First-principles data

AgZnGaTe₃ (silver zinc gallium telluride) (space group Cm, no. 8), (010)-oriented surface, 4.3 Å thick film | MACE-MPA-0+D3(BJ) (machine-learned potential) | γ_surf: 0.37 J/m^2
SrZn₂Sb₂O₈ (space group P-3, no. 147) | DFT-PBEsol | formation energy from the elements: -1.61 eV atom⁻¹